Calculated properties

formula  symmetry  method  result
Zn7SSe6  No. 44  PBE+D3(BJ)  directionally averaged hole effective mass (harmonic mean) 0.271 mₑ
indium aluminum oxide InAlO3  No. 161  GGA-PBE  directionally averaged hole effective mass (harmonic mean) 2.664 mₑ; shear modulus (VRH average) 94.40 GPa; Young's modulus E in the Hill approximation 238.4 GPa; elastic constant C11 351.6 GPa; elastic constant C12 142.9 GPa